HSE06 run on As1 B2 P3 Sb2 (P3m1, trigonal) finished: near-Fermi-level density of states (DOS, window half-width ≈ 0.2 eV) = 0.199 states/eV per atom
AM05 run on Co1 Fe1 Ga1 (I4mm, tetragonal) finished: magnetic moment = 1.13 μB per atom
HSE06+BSE run on Ca1 O3 Zn2 (Immm, orthorhombic) finished: BSE refractive index at 589 nm = 2.101
PBEsol run on Ba1 Co2 Ge2 (I4/mmm, tetragonal) finished: average volume per atom = 18.8 Å³/atom